First-principles data

Calculations on bis(ethylcyclopentadienyl)ruthenium adsorbed on a full inhibitor layer of bis(dimethylamino)dimethylsilane (bound by SiMe2(NMe2)2 → SiC4H12N* + C2H6N*; 1.1 per nm²) on bare (100) face of TiN (1.78 nm² cell) with r2SCAN+rVV10 yield a nearest-neighbor distance from the molecule's H to surface Ti of 3.22 angstrom, a height of the precursor Ru atom above the topmost heavy atom of the undisturbed layer of 2.7 angstrom and a net molecular charge in the adsorbed state (Bader partitioning) of -0.02 e. Calculations on tetrakis(dimethylamido)titanium adsorbed on a full inhibitor layer of aniline (bound by aniline + OH* → C6H6N* + H2O; 2.7 per nm²) on amorphous TiO2 with 4.1 OH/nm² (1.46 nm² cell) with r2SCAN+rVV10 (remark: it binds more strongly between the inhibitors; one patch of a glass that a learned potential made) yield a nearest-neighbor distance from the molecule's H to surface Ti of 2.37 angstrom, a height of the precursor Ti atom above the topmost heavy atom of the undisturbed layer of -0.8 angstrom and a net molecular charge in the adsorbed state (Bader partitioning) of 0.03 e.